We ran WC on the ordered ZnS0.5Te0.5 (11-20) surface (space group No. 160) (film thickness 4.0 Å) and found that its ionization potential is 5.8 eV.